Calculations on a surface Ga atom (bonded to 4 O, and to Cl of the adsorbate; 2.0 Å below the adsorbate-free surface's top heavy atom) beside intact adsorbed AlCl3 on non-crystalline InGaZnO4 carrying 6.9 OH per nm² of surface (at a coverage of 0.86/nm²) with HSE06 ΔSCF on r²SCAN+rVV10 geometries (remark: its lab check passed, but had no case like this; one small patch, and a learned potential made the glass; the surface is metastable, as it has a lower form; a bond of the surface opens) yield a core-level Ga 2p3/2 binding-energy shift (relative to the substrate's own line) of 1.07 eV.

Calculations on the band of the antisymmetric Hf-Cl stretch of Cl bonded to Hf (the higher in wavenumber of 2 such; one mode per cell) at the reacting site after the step Hf-O-H* + HfCl4 → Hf-O-HfCl3* + HCl (earlier: HfCl4 binds at O-H and loses Cl as HCl, then H2O replaces the grafted group's Cl with OH, releasing HCl (three times)) on hydroxylated α-cristobalite SiO2(101) (single silanols, 4.9 OH/nm²) (cell area 1.6 nm²) with r²SCAN+rVV10 (remark: the product may have lower forms) yield a mean length of the stretching bonds of 2.326 Å and a Cartesian force constant between the bond's two atoms (along the bond) of 15.2 eV/Å².